Simulation summary

dissociation of adsorbed CHCHO into adsorbed C2H2 and O on Mo(110) by rev-vdW-DF2 (remark: this method missed its lab check) -> activation barrier from the adsorbed reactant 0.04 eV
the third intermediate in the aqueous cleavage of the Si-O bond of Si(OSiH3)(OH)2-OSiH3 (a cluster model of SiO2) by HF with H3O⁺, 3 further explicit waters, etchant at 1 mol/L, its parts already together, associative path; at this point: adduct by ωB97M-V/SMD//B3LYP-D4 -> Si-O Wiberg bond order (bond to the leaving group) 0.37, intrinsic atomic orbital charge on the central Si 1.93 e, intrinsic atomic orbital charge on the leaving O -0.83 e, Si-F Wiberg bond order (new bond) 0.53
the aqueous cleavage of the Zr-O bond of Zr(OH)3-OSi(OH)3 (a cluster model of a silicate of Zr) by H2O2 (keeping its O-O bond), 3 further explicit waters, etchant at 1 mol/L, a path on which the metal first binds the new group by LC-ωPBE-D3(BJ)/SMD//B3LYP-D4 (remark: this method missed its lab check; the metal has fewer neighbors than in many solids, so may react far more easily than its film; the metal may hold too few waters; ωB97M-V's barriers on metals are below measured ones; forms with a further bridge, which can be much lower, were left out) -> Gibbs energy barrier at 25 °C (largest rise from the reactants or any minimum reached first) 42.6 kJ/mol, log10 of the Eyring rate per bond in s⁻¹ (25 °C, 1 mol/L of etchant) 5.3
wurtzite AlN with Mg on 25% of the cation sites and Sn on 25% of the cation sites, stress-free, one quasi-random Al24Mg12Sn12N48 cell by r²SCAN+rVV10 (remark: this method missed its lab check) -> optical permittivity perpendicular to c 5.00, optical permittivity along c 5.24
Al-doped ferroelectric HfO2 (Pca21, 6.25% cation substitution, 1.56% of O sites vacant for charge compensation) with dopants filling adjacent (001) cation planes one after another, stress-free, Hf30Al2O63 cell by HSE06 hybrid DFT -> mean static permittivity (at fixed strain) 21.3, static permittivity along the long axis a (at fixed strain) 18.5, static permittivity along b (at fixed strain) 22.4, static permittivity along the polar axis c (at fixed strain) 22.9
F_i in a-In-Ga-O (In:Ga = 1:1), charge -1, as a fluoride ion, with F bonded to In at 2.14 Å by r2SCAN meta-GGA (remark: a learned potential made the glass) -> highest harmonic wavenumber of the defect's atoms, with the host held 345 cm-1, Bader charge of that F -0.82 e
gas-phase insertion pathway from SiH(CH3)3 + SiHCl to CH3Si(CH3)2SiH2Cl by ωB97M-V//ωB97X-D3(BJ) -> reaction enthalpy at 298 K -176.1 kJ/mol, Gibbs energy of reaction at 100 °C and 1 bar -116.7 kJ/mol, Gibbs energy of reaction at 200 °C and 1 bar -100.1 kJ/mol, Gibbs energy of reaction at 300 °C and 1 bar -83.7 kJ/mol, Gibbs energy of reaction at 400 °C and 1 bar -67.3 kJ/mol
baddeleyite-type hafnium dioxide, phosphorus at the hafnium position (P(Hf)), in its lowest form at each charge by r2SCAN meta-GGA (remark: not checked against measurements) -> relaxation volume (charge +1, Fermi level at the valence band top) 3.8 Å³, relaxation volume (charge +1, Fermi level at the conduction band bottom) 4.7 Å³, slope of the formation energy with tensile biaxial strain in the (001) plane (charge +1, Fermi level at the valence band top) 33 meV/%, slope of the formation energy with tensile strain under uniaxial stress along [100] (charge +1, Fermi level at the valence band top) -42 meV/%
SiO2(101) surface (α-cristobalite) bearing 4.9 OH/nm² as single silanols, reaction O-BCl2* + H2O + H2O → O-BCl(OH)* + HCl + H2O (co-reactant's ligand exchange; following O-H* + BCl3 → O-BCl2* + HCl; the grafted B is bonded to one O of the surface), 1.63 nm² cell by ωB97M-V//r²SCAN+rVV10 (remark: not checked against measurements) -> co-adsorption energy of both molecules before reaction (negative if bound) -1.59 eV, reaction energy (from the separated reactants to the separated products) -0.52 eV, reaction energy (from the separated reactants to the separated products, at the best site found) -0.65 eV, reaction energy (from the separated reactants to the adsorbed products, before desorption) -1.38 eV, desorption energy of both gaseous products 0.86 eV
AlMe2Cl adsorbed on bare WC(0001), ending in W, coverage 1.14 per nm², reacted: split into AlC2H6 (on W) and Cl (on W), 1 Al-Cl bond opened by vdW-DF2 (remark: the same calculation in r2SCAN+rVV10 missed its lab check; counts from the monomer, though the vapour can be largely dimers; other products may be lower) -> reactive adsorption energy from the gas (negative if exothermic) -1.57 eV
amorphous indium gallium oxide with an atomic In:Ga ratio of 2:1, In atom (neighbours O at 2.00, 2.07, 2.12, 2.15, 2.34 and 2.45 Å; nearest metal In at 2.96 Å; 5.21 Å from the defect) at an O vacancy (charge +1; the missing O was bonded to 2 In and 1 Ga; nearest metals Ga at 1.8 Å, In at 2.2 Å, In at 2.6 Å, In at 3.2 Å and In at 3.4 Å) by LAK on r²SCAN geometries (remark: not checked against measurements; a learned potential made the glass; it may ionize in a larger cell; the isotropic part lacks core polarization; this form is never the stable one in HSE06) -> isotropic ¹¹⁵In hyperfine coupling 99.0 MHz, principal ¹¹⁵In hyperfine value (smallest in size) 96.0 MHz, principal ¹¹⁵In hyperfine value (middle in size) 96.0 MHz, principal ¹¹⁵In hyperfine value (largest in size) 105 MHz
otherwise H-covered Si(001)-2×1, reaction SiH2Cl2(g) → SiH2Cl* + Cl* (dissociative adsorption; SiH2Cl goes to the Si atom and Cl to the Ga atom) at the two atoms of one dimer (bare Si and bare Ga), 2.36 nm² cell by RPBE//r²SCAN+rVV10 (remark: not checked against measurements) -> adsorption energy before reaction (negative if bound) 0.10 eV, reaction energy (from the separated reactants to the product) -0.47 eV
bare rutile SnO2(110), ordered monolayer of the phosphonic acid C18H39O3P (R-PO(OH)2 → RPO3H* + H*, R = octadecyl, H* on a surface anion), 3.11 molecules per nm², 2 per cell by BEEF-vdW on rev-vdW-DF2 geometries (remark: this kind of calculation missed its lab check; sensitive to the slab's thickness; such changes were mostly too negative; a proton has passed between the heads, so the equation gives their average form) -> change in work function on coating (the step in the vacuum level, with no band bending) -1.43 eV
midpoint of the 1/6[11-2](111) slip path in a random fcc Ag0.5Pd0.5 alloy, without segregation by r2SCAN meta-GGA (remark: not checked against measurements) -> generalized stacking fault energy 158 mJ/m²
homonuclear pair of neutral sulfur atoms in isolation, lowest electronic state found, spin-unrestricted by scalar-relativistic ωB97M-V (remark: unlike r2SCAN's) -> net number of unpaired spins (0.4 Å apart) 2, net number of unpaired spins (0.45 Å apart) 2, net number of unpaired spins (0.5 Å apart) 2, net number of unpaired spins (0.6 Å apart) 2, net number of unpaired spins (0.7 Å apart) 2
Zn-doped rutile TiO2 with 1 Zn replacing Ti and 1 O vacancy per 12 formula units, lowest arrangement found, stress-free, space group Pm by r²SCAN+rVV10 (remark: not checked against measurements) -> share of O in the valence band edge 0.97, share of Ti in the conduction band edge 0.95, share of O in the conduction band edge 0.05
wz-CoO(0001) with 5.7 bridging OH nm⁻², as a model of the native oxide on cobalt, reaction MoCl5 → MoCl4* + Cl* at a full inhibitor layer of acetylacetone (enol) (bound by Hacac + OH* → C5H7O2* + H2O; 2.8 per nm²), 1.40 nm² cell by HSE06-D3(BJ)//r²SCAN+rVV10 (remark: not checked against measurements; its electronic state is in doubt; other bonds change too) -> reaction energy (from the separated reactants to the adsorbed products) -2.44 eV
Ru(0001) with 1.0×10¹⁴ cm⁻² F adsorbed on the terrace, etch step *RuO2 + *F → RuO2F(g) (the Ru is an adatom, and takes F from the terrace), 1.01 nm² cell by RPBE//r²SCAN+rVV10 (remark: not checked against measurements; a higher saddle may lie on the way; a structure isn't fully relaxed; its electronic state is in doubt) -> activation barrier 0.36 eV, reverse barrier (from the adsorbed products) 0.85 eV
MgF2 surface with (110) orientation, reaction Mg* + 2 F* + 2 HCOOH(g) → Mg vacancy + Mg(HCOO)2(g) + 2 HF(g) at a top Mg atom (originally bonded to 5 F), 1.58 nm² cell by ωB97M-V//r²SCAN+rVV10 (remark: r2SCAN+rVV10 missed its lab check on which materials etch) -> overall reaction energy per atom removed 5.11 eV
zinc blende Al0.67Sc0.33N co-doped with 8.33% Mg and 8.33% Ti on the cation sites, stress-free, one quasi-random Al24Sc16Ti4Mg4N48 cell by r²SCAN+rVV10 (remark: not checked against measurements) -> lattice constant a 4.577 Å
reduced-density amorphous InGaZnO4 (ρ = 5.24 g cm⁻³), O atom (bonded to 1 In, 1 Ga and 2 Zn; 3.52 Å from the defect) at an O vacancy holding one H (charge +1; as H on metal; the missing O was bonded to 1 In, 1 Ga and 1 Zn; nearest metals In at 2.1 Å, Zn at 2.4 Å, Ga at 3.3 Å, In at 3.5 Å and Zn at 3.7 Å) by LAK on r²SCAN geometries (remark: such values missed their lab check; a learned potential made the glass; includes a lasting rearrangement of the glass) -> quadrupole coupling C_Q of ¹⁷O 2.60 MHz
Ru substituting for Al at the Σ5 (310)[001] symmetric tilt grain boundary in IrAl with the CsCl structure, substituting for Al 1.3 Å from the boundary plane, one solute atom per 0.85 nm² by r2SCAN meta-GGA (remark: not checked against measurements) -> segregation energy from a substitutional site in bulk IrAl (negative if bound) -1.28 eV
H diffusion along the Σ5 (310)[001] symmetric tilt grain boundary in fcc Ag by RPBE (remark: the same calculation in r2SCAN missed its lab check) -> activation energy including any defect formation (along [001]) 0.09 eV, activation energy including any defect formation (along [1-30]) 0.17 eV, activation energy in the easiest direction minus the bulk's -0.05 eV, activation energy in the easiest direction minus the bulk's, plus the segregation energy -0.24 eV
bare W(110), reaction Ta(NtBu)(NMe2)3 → Ta(NtBu)(NMe2)2* + NMe2* (Ta(NtBu)(NMe2)3 = (tert-butylimido)tris(dimethylamido)tantalum) at a full inhibitor layer of butanethiol (bound by BuSH → C4H9* + S* + ½ H2; 2.7 per nm²), less one molecule per cell,, 1.48 nm² cell by r²SCAN+rVV10 (remark: not checked against measurements; the inhibitors move aside, over an unknown barrier) -> reaction energy (from the separated reactants to the adsorbed products) -1.15 eV
(Mg, O)-codoped rock-salt GaN with 8.33% of the cations replaced by Mg and 8.33% of the anions by O, stress-free, one quasi-random Ga44Mg4N44O4 cell by HSE06 on r²SCAN+rVV10 geometries (remark: not checked against measurements) -> highest filled level relative to the wurtzite phase's (aligned at the anions) 0.21 eV, lowest empty level relative to the wurtzite phase's (aligned at the anions) -0.82 eV
cobalt metal (P6_3/mmc), (0001)-oriented surface, 15.9 Å slab, relaxed in the 1×1 cell, cut between atomic planes 1.98 Å apart, for the outermost Co atom by DFT (PBEsol) -> outward displacement from the bulk site -0.04 Å, lateral displacement from the bulk site 0.00 Å, Bader charge -0.02 e, shortest Co-Co distance 2.395 Å, atomic magnetic moment 1.73 μB
amorphous In-Ga-Zn oxide (In:Ga:Zn = 1:1:4), O atom (neighbours Ga at 1.82 Å (which has 4 O), Ga at 1.87 Å (4 O), Zn at 2.02 Å (5 O)), defect-free, quenched sample 2, rearranged to a lower form, 1 eV broadening, energy scale calibrated to ZnO's measured peak by r²SCAN with half a core hole (remark: such values missed their lab check; a learned potential made the glass) -> onset of the O K-edge absorption (where the cross-section reaches 0.25 Mb) 532.33 eV, centroid of the O K-edge absorption (over 528 to 548 eV) 539.16 eV, peak energy of the O K-edge absorption (1st of 4 peaks) 535.4 eV, peak energy of the O K-edge absorption (2nd of 4 peaks) 537.6 eV, peak energy of the O K-edge absorption (3rd of 4 peaks) 543.6 eV, peak energy of the O K-edge absorption (4th of 4 peaks) 545.7 eV
amorphous indium gallium zinc oxide with an atomic ratio of In:Ga:Zn = 1:1:2, O atom (bonded to 1 In, 1 Ga and 1 Zn; 3.86 Å from the defect) at an O vacancy holding one H (charge +1; as H on metal; the missing O was bonded to 1 In, 1 Ga and 1 Zn; nearest metals Ga at 1.6 Å, In at 2.1 Å, Zn at 2.4 Å, Zn at 3.2 Å and Zn at 3.3 Å) by LAK on r²SCAN geometries (remark: such values missed their lab check; a learned potential made the glass) -> quadrupole coupling C_Q of ¹⁷O 3.86 MHz
gas-phase reaction PH2(tBu) → PH3 + Me2C=CH2 by transition-state theory on ωB97M-V//PBE0-D3(BJ) (remark: not checked against measurements) -> log10 of the high-pressure rate constant in s⁻¹ (200 °C) -18.2, log10 of the high-pressure rate constant in s⁻¹ (300 °C) -12.6, log10 of the high-pressure rate constant in s⁻¹ (400 °C) -8.6
tetragonal tin monophosphide by r2SCAN meta-GGA (remark: not checked against measurements) -> electron-phonon coupling constant λ 0.371, transport electron-phonon coupling constant λ_tr (along a) 0.437, transport electron-phonon coupling constant λ_tr (along c) 0.367, logarithmic average phonon energy ω_log 18.0 meV
bare α-Al2O3(0001), F atom (in F4Mo; bonded to Mo; one of 3 alike) of reacted MoF6 (split into F4Mo (on Al and O) and 2 × F (on Al)), coverage 0.73 per nm² by r²SCAN on r²SCAN+rVV10 geometries (remark: other products may be lower) -> Bader charge of F (ground state) -0.51 e, range of the initial-state F 1s shifts over the like atoms (highest less lowest) 0.25 eV
gaseous CF2ClBr, name: bromochlorodifluoromethane by binary-encounter-Bethe (BEB) theory on Hartree-Fock orbitals with an ωB97M-V threshold (remark: not checked against measurements) -> peak total electron-impact ionization cross section 9.53 Å², electron energy at the peak of the ionization cross section 84 eV